Calculated properties

r2SCAN+rVV10 predicts that the reaction O-Hf(NEtMe)3* + N2H4 → O-Hf(NEtMe)2(NHNH2)* + HNEtMe (co-reactant's ligand exchange; following O-H* + Hf(NEtMe)4 → O-Hf(NEtMe)3* + HNEtMe; the grafted Hf is bonded to one O and one OH of the surface) on hydroxylated (101) surface of α-cristobalite SiO2, 4.9 OH nm⁻², all single silanols (1.63 nm² supercell) (remark: not checked against measurements; includes a rearrangement after desorption; other bonds change too) has a ΔE_des of the gaseous product of -0.09 eV.